Simulation summary

| crystal | space group | system | method | remark | result |
|---|---|---|---|---|---|
| RhSn<sub>2</sub> | Fm-3m | Bi substituting for Sn, 1 in every 16 substituted | r2SCAN | - | density of states within about 0.4 eV of the Fermi level 0.351 states/eV per atom |
| La<sub>12</sub>Pd<sub>25</sub>PtZn<sub>8</sub> | Pm-3m | - | TM | - | density of states within about 0.4 eV of the Fermi level 0.398 states/eV per atom |
| BaCa<sub>2</sub>Au<sub>2</sub> | Cmc2<sub>1</sub> | neutral vacant Ca site (4-fold site), 30-atom host supercell | r2SCAN | - | density of states within about 0.4 eV of the Fermi level 0.705 states/eV per atom |
| TaNbCN | P3m1 | B substituting for C, 1 in every 9 substituted | r2SCAN | - | density of states within about 0.4 eV of the Fermi level 0.525 states/eV per atom |
| Au<sub>3</sub>In<sub>2</sub>Sb | C2/m | neutral H in an interstitial position, 36-atom host supercell | HSE06 | doubtful | density of states within about 0.4 eV of the Fermi level 0.322 states/eV per atom |
| PtIn<sub>2</sub> | Fm-3m | - | rev-vdW-DF2 | - | density of states within about 0.4 eV of the Fermi level 0.435 states/eV per atom |
| NiPd<sub>7</sub>Cu<sub>2</sub> | Amm2 | - | PBEsol | - | density of states within about 0.4 eV of the Fermi level 1.290 states/eV per atom; spin polarisation near the Fermi level -24.77 %; shear modulus (Hill average) 61.53 GPa; Young's modulus (Hill average) 167.1 GPa; highest zone-centre vibration of the computed cell 236.7 cm⁻¹; largest spin moment on one atom 0.881 μB |
| SrPtZn | P4/nmm | neutral vacant Sr site, 24-atom host supercell | v2-sregTM | - | density of states within about 0.4 eV of the Fermi level 0.353 states/eV per atom |
| Cr<sub>4</sub>NiGaS<sub>8</sub> | I-4m2 | Bi substituting for S (next to 3 Cr and 1 Ni), 1 in every 16 substituted | LDA | - | density of states within about 0.4 eV of the Fermi level 0.426 states/eV per atom; spin polarisation near the Fermi level 33.11 %; net spin moment of the cell 20.87 μB; largest spin moment on one atom 3.098 μB |
| Fe5AgGe2 | P-4m2 | middle pair | PBEsol | - | density of states within about 0.4 eV of the Fermi level 0.722 states/eV per atom; spin polarisation near the Fermi level -19.25 %; net spin moment of the cell 19.07 μB; largest spin moment on one atom 2.548 μB |
| Hf<sub>3</sub>Zr<sub>5</sub>N<sub>8</sub> | R-3m | - | PBEsol | - | density of states within about 0.4 eV of the Fermi level 0.302 states/eV per atom |
| CrCu<sub>3</sub>Se<sub>4</sub> | P-43m | - | LDA | - | density of states within about 0.4 eV of the Fermi level 0.344 states/eV per atom; spin polarisation near the Fermi level 87.39 %; largest spin moment on one atom 1.547 μB |
| MgAu6 | P4/mmm | In substituting for Au (8-fold site), 1 in 24 | SCAN+rVV10 | - | density of states within about 0.4 eV of the Fermi level 0.280 states/eV per atom |
| RhPt<sub>4</sub>Cu<sub>7</sub> | P-3m1 | Au substituting for Cu (site 4 of 4), x_Au = 14.3% | LDA | - | density of states within about 0.4 eV of the Fermi level 0.602 states/eV per atom |
| TaMoSe3Te | Pmm2 | neutral Mo vacancy (next to 4 Se and 2 Te), 24-atom cell | r²SCAN+rVV10 | doubtful: the cells may differ in a second way, such as a distortion that only some of them made, so their differences needn't come from the stated change | density of states within about 0.4 eV of the Fermi level 0.393 states/eV per atom |
| AlB2-type zirconium diboride | - | Ir substituting for Zr, 1 in every 8 substituted | PBEsol | - | density of states within about 0.4 eV of the Fermi level 0.223 states/eV per atom |
| BaMgPt<sub>2</sub>Ga<sub>2</sub> | C2/m | - | vdW-DF-C09 | - | density of states within about 0.4 eV of the Fermi level 0.442 states/eV per atom |
| In<sub>6</sub>Se<sub>3</sub>S<sub>5</sub> | R3m | N substituting for S (site 1 of 3), 1 in every 10 substituted | r2SCAN | - | density of states within about 0.4 eV of the Fermi level 0.144 states/eV per atom |
| C15 TaV<sub>2</sub> | Fd-3m | Sc substituting for Ta, x_Sc = 12.5% | r2SCAN | - | density of states within about 0.4 eV of the Fermi level 1.494 states/eV per atom |
| Zn<sub>3</sub>Al<sub>2</sub>Si<sub>3</sub>N<sub>8</sub> | Pm | - | LDA | - | density of states within about 0.4 eV of the Fermi level 0.118 states/eV per atom |
| Sr<sub>3</sub>PtGa<sub>3</sub>Ge<sub>2</sub> | P31m | neutral vacant Ge site, 27-atom host supercell | r2SCAN | - | density of states within about 0.4 eV of the Fermi level 0.349 states/eV per atom |
| NbPd<sub>14</sub>Zn | P4/mmm | neutral vacant Pd site (site 4 of 5), 32-atom host supercell | r²SCAN+D3(BJ)-ATM | - | density of states within about 0.4 eV of the Fermi level 0.888 states/eV per atom |
| Ti<sub>2</sub>FeCoSb<sub>2</sub> | P-4m2 | Nb substituting for Ti, 1 in every 8 substituted | r2SCAN | - | density of states within about 0.4 eV of the Fermi level 0.309 states/eV per atom; spin polarisation near the Fermi level -75.79 %; net spin moment of the cell 3 μB; largest spin moment on one atom 1.887 μB |
| Sr<sub>2</sub>Au<sub>4</sub>ZnGe<sub>3</sub> | P-4m2 | neutral vacant Au site (site 3 of 3), 30-atom host supercell | LDA | - | density of states within about 0.4 eV of the Fermi level 0.397 states/eV per atom |